{"compound": "BaZnCdGa2", "space_group": "Imm2", "system": "on the lattice of BaZnInGa2", "method": "r²SCAN", "bulk modulus [GPa]": 47}
{"compound": "Mg2Al", "space_group": "P2_1/m", "method": "revTPSS", "density of states within about 0.2 eV of the Fermi level [states/eV per atom]": 0.447, "energy relative to the C2/c structure [meV/atom]": 8.00}
{"compound": "Na2ZnSiSe4", "space_group": "I-4", "system": "at 2 GPa", "method": "vdW-DF", "electron effective mass [m_e]": 0.23}
{"compound": "C3H12GaN", "space_group": "R3m", "method": "MS-PBEl", "calculated band gap [eV]": 6.22}
{"compound": "YIrFeB2", "space_group": "I-4m2", "method": "r²SCAN", "volume [Å³/atom]": 13.3}
{"compound": "Nb2RuTi3", "space_group": "P6_3/mmc", "method": "r²SCAN", "lowest optical phonon at the zone centre (negative if imaginary) [cm⁻¹]": 121.5}
{"compound": "AgCuSnTe3", "space_group": "P2_1/m", "method": "OFR2", "calculated band gap [eV]": 0.00}
{"compound": "Mo3AsP2", "space_group": "R32", "system": "R32 ordered phase, 58% dissimilar pairs", "method": "PET-MAD-S 1.6 (machine-learned potential)", "formation energy [eV/atom]": -0.55}